| crystal | system | functional | remark | change in energy with doping of the lowest level split from the top of the valence band, for majority spin [eV] | spectral weight carried by the lowest level split from the top of the valence band, for majority spin [%] | change in energy with doping of the next-to-lowest level split from the top of the valence band, for majority spin [eV] | spectral weight of the second-lowest-energy component of the split valence band maximum in the majority-spin channel [%] |
|---|---|---|---|---|---|---|---|
| MgZnO₂ in space group Pmc2₁ with 3.12% Mo substitution on the Mg sublattice, 6.6×10²⁰ cm⁻³ | ordered alloy, periodic array of neutral dopants, at the undoped r2SCAN lattice, site symmetry 1, no spin-orbit coupling | TASK on r²SCAN geometries | not checked against measurements; another form is close in energy, and other methods may prefer it; dopant states pin the Fermi level, so the carrier count is an estimate | -0.054 | 37 | -0.001 | 56 |